First-principles data

Q: What does DFT-HSE06 give for Nb substituting for Hf in a TiN(001)/monoclinic HfO2(010)/TiN(001) stack carrying 3.7 extra O atoms per nm² (2.9 Å from the electrode's outer plane at interface 1, at a site bonded to 6 O, 9.4×10¹³ per cm²) (remark: one site in one model; only its sign was checked against measurements)?
A: The shift in electron barrier height (positive if the EWF increases) is -0.01 eV.